Formula & Symmetry & System & Functional & Result & observed \\
\hline
CoNiGe2 & Pmc21 & (010) surface, 11.9 Å film & GGA-PBE & average nearest-neighbor distance 2.330 Å; film thickness t from the outermost nuclear positions 10.48 Å; smallest interatomic separation 2.295 Å & - \\
CoCuAl(110) & F$\bar{4}$3m & 5.8 Å thick layer & DFT-LDA & mean density of states in a window of roughly ±0.2 eV centred on E$_F$ 1.075 states/eV per atom; spin polarization P close to the Fermi level -62.97 %; maximum atom-resolved spin moment 1.055 Bohr magnetons & - \\
wurtzite AlAs & P63mc & (11-20) surface, 8.0 Å film & HSE & ionization potential 5.98 eV & AlAs (F-43m): ionisation energy 6 eV \\
CdHgZnTe3 & Imm2 & (100) surface, 6.7 Å film & GGA-PBEsol & surface energy σ 0.27 J/m^2 & - \\
SiGe$_3$(010) & Imm2 & hydrogen-terminated film, 13.1 Å thick & HSE & ionization potential 4.66 eV & - \\
GeSi$_7$ & C2/m & In on the Si site (site 5 of 5), doped with 3.57% indium & GGA-PBEsol & theoretical widest band gap in the vicinity of the Fermi level 0.467 eV; theoretical HOMO-LUMO gap 0.000 eV & - \\
yttrium orthoniobate (YNbO$_4$) & P2/c & - & GGA-PBEsol & aggregate shear-wave velocity V$_S$ 3.513 km s⁻¹; Debye temperature Θ$_D$ from the average sound velocity 510.8 K & - \\
KRbH$_2$ & P4/mmm & - & r²SCAN & lattice parameter along the a axis 4.132 Å; c 5.848 Å & - \\